Calculated properties

When HfNbFe2 [P4/mmm, No. 123] is calculated with r2SCAN, the plasma frequency is 3.73 eV, the rms Fermi velocity is 3.40 ×10⁵ m/s, the resistivity times mean free path is 13.1 ×10⁻¹⁶ Ω m², the lowest plasma frequency is 3.53 eV, the highest plasma frequency is 3.83 eV and the resistivity times mean free path along best axis is 12.6 ×10⁻¹⁶ Ω m².
When Ba6S5 [C2/m, No. 12] is calculated with r2SCAN+rVV10, the plasma frequency is 1.94 eV, the rms Fermi velocity is 3.73 ×10⁵ m/s, the resistivity times mean free path is 50.8 ×10⁻¹⁶ Ω m², the lowest plasma frequency is 1.76 eV, the highest plasma frequency is 2.17 eV and the resistivity times mean free path along best axis is 40.5 ×10⁻¹⁶ Ω m².
When Y2MnGa8 [P4/mmm] is calculated with r2SCAN, the plasma frequency is 3.54 eV, the rms Fermi velocity is 5.23 ×10⁵ m/s, the resistivity times mean free path is 22.4 ×10⁻¹⁶ Ω m², the lowest plasma frequency is 3.35 eV, the highest plasma frequency is 3.89 eV and the resistivity times mean free path along best axis is 18.9 ×10⁻¹⁶ Ω m².
We ran r2SCAN on CaPtAs [I4_1md, No. 109] and found that its plasma frequency is 3.86 eV, its rms Fermi velocity is 6.41 ×10⁵ m/s, its resistivity times mean free path is 21.6 ×10⁻¹⁶ Ω m², its lowest plasma frequency is 3.42 eV, its highest plasma frequency is 4.06 eV and its resistivity times mean free path along best axis is 19.0 ×10⁻¹⁶ Ω m².